Calculated properties

Calculations on an individual Ir atom on an uncovered InP(110) substrate with r2SCAN+rVV10 yield a distance to the closest P atom at the transition state for the easiest surface hop of 2.20 Å, an elevation above the unadsorbed surface's outermost atom at the activated state of the easiest hop of 1.06 Å, a net atomic charge from Bader analysis at the saddle of the easiest hop of -0.31 e and an unsigned Hirshfeld spin moment of the adatom in the transition state for the easiest hop of 1.05 μ_B.